Computed values

Within optB88-vdW//rev-vdW-DF2, chd adsorbed on Ru(0001) precovered with 5.9 Cl per nm² (1.02 nm² cell, chd: 1,3-cyclohexadiene) (remark: the same calculation in rev-vdW-DF2 missed its lab check on clean surfaces) is found to have an adsorption energy (negative if bound) of -1.13 eV and a change in adsorption energy from the clean surface (positive if weaker) of 1.16 eV. HI/Ir(111) with 3.1 acac nm⁻² preadsorbed (1.61 nm² cell, acac: acetylacetonate) was studied in optB88-vdW//rev-vdW-DF2 (remark: the same calculation in rev-vdW-DF2 missed its lab check on clean surfaces; the layer has a lower arrangement that the search missed; the search may have missed a lower arrangement of the layer), where its adsorption energy (negative if bound) equals -0.32 eV. MoF5 adsorbed on Mo(110) precovered with 7.1 CH3 per nm² (1.12 nm² cell) was studied in rev-vdW-DF2 (remark: this method missed its lab check on clean surfaces; the layer rearranges into a higher form than its reference, and a lower one may exist), where its adsorption energy (negative if bound) equals -2.61 eV.